Computed values

- rubidium barium tantalum oxide (RbBa₂TaO₅) (Immm), ε_biax = -1.6% in the (010) plane: r2SCAN first-shell Ba bond distance (max.) 2.733 angstrom, perpendicular strain ε_⊥ along the (010) normal 1.282 %
- barium silver titanium fluoride (BaAg₂TiF₈) (P2/m): r2SCAN first-shell Ba bond distance (max.) 2.739 angstrom
- Ba₂SSeTe₂ (P1): HSE06 first-shell Ba bond distance (max.) 3.643 angstrom
- Ba3As2P4N8O6 (P-1), -2.4% uniaxial strain along [001]: r2SCAN first-shell Ba bond distance (max.) 3.135 angstrom, mean ε_trans 0.671 %
- Ag₅Ba₂LaSSe₅ (Cm), ε_biax = -1% in the (010) plane: r2SCAN first-shell Ba bond distance (max.) 3.363 angstrom, perpendicular strain ε_⊥ along the (010) normal 0.813 %
- barium strontium lead selenide (Ba₂SrPbSe₄) (P2/m), ε_biax = +2.25% in the (001) plane: r2SCAN first-shell Ba bond distance (max.) 3.310 angstrom, perpendicular strain ε_⊥ along the (001) normal -2.189 %
- barium scandium oxide (Ba₂ScO₃) (Immm), +0.75% uniaxial strain parallel to [001]: r2SCAN first-shell Ba bond distance (max.) 2.836 angstrom, mean ε_trans -0.227 %
- barium bismuth oxide (BaBi₂O₄) (C2/m), ε_biax = +1.2% in the (100) plane: r2SCAN+D3(BJ) first-shell Ba bond distance (max.) 2.986 angstrom, perpendicular strain ε_⊥ along the (100) normal -0.631 %
- Ba2Ag2S2Se (C2/m), +3% biaxial strain in the (001) plane: HSE06 first-shell Ba bond distance (max.) 3.651 angstrom, perpendicular strain ε_⊥ along the (001) normal -1.335 %
- Au₂Ba₄OS₇Sr (Cm), ε_biax = +3% in the (100) plane: HSE06 first-shell Ba bond distance (max.) 3.949 angstrom
- barium strontium magnesium arsenide (BaSr₃Mg₂As₄) (Cm), +0.75% uniaxial strain parallel to [001]: r2SCAN first-shell Ba bond distance (max.) 3.458 angstrom, mean ε_trans -0.229 %
- barium molybdenum oxide (Ba₃MoO₆) (C2/m), ε_biax = -1% in the (010) plane: r2SCAN first-shell Ba bond distance (max.) 2.720 angstrom, perpendicular strain ε_⊥ along the (010) normal 1.017 %
- barium magnesium oxide (BaMg₂O₃) (Immm), ε_biax = -0.8% in the (100) plane: r2SCAN first-shell Ba bond distance (max.) 2.920 angstrom, perpendicular strain ε_⊥ along the (100) normal 0.849 %
- Ba4Y3LuO10 (Cm), -3% biaxial strain in the (010) plane: r2SCAN first-shell Ba bond distance (max.) 2.946 angstrom, perpendicular strain ε_⊥ along the (010) normal 3.042 %
- barium thallium oxide (Ba₂Tl₂O₅) (Ima2): r2SCAN first-shell Ba bond distance (max.) 2.979 angstrom
- Ba2BiNbO6 (C2/m), +0.8% uniaxial strain along [001]: r2SCAN first-shell Ba bond distance (max.) 2.844 angstrom, mean ε_trans -0.258 %
- Ba₂Cu₂SSeTe (Cm), ε_biax = +1% in the (001) plane: HSE06 first-shell Ba bond distance (max.) 3.060 angstrom, perpendicular strain ε_⊥ along the (001) normal -1.075 %
- Ba₂GeSe₄ (Ama2), ε_biax = -0.8% in the (001) plane: r2SCAN first-shell Ba bond distance (max.) 3.899 angstrom, perpendicular strain ε_⊥ along the (001) normal 0.604 %
- BaCu4As2 (Cmmm), -1.2% biaxial strain in the (100) plane: r2SCAN first-shell Ba bond distance (max.) 3.680 angstrom, perpendicular strain ε_⊥ along the (100) normal 0.692 %
- intermetallic Ba₂Sr₃Pd (Immm): r2SCAN first-shell Ba bond distance (max.) 4.808 angstrom
- ordered BaS₀.₂₅Se₀.₇₅ (Cmmm): r2SCAN first-shell Ba bond distance (max.) 3.332 angstrom
- B₂Ba₂CdO₆ (C2/m), +2% uniaxial strain parallel to [010]: r2SCAN first-shell Ba bond distance (max.) 2.921 angstrom, mean ε_trans -0.739 %
- BaO₈P₂Si (C2/m), P = 3 GPa: r2SCAN first-shell Ba bond distance (max.) 2.938 angstrom, ΔV/V -3.568 %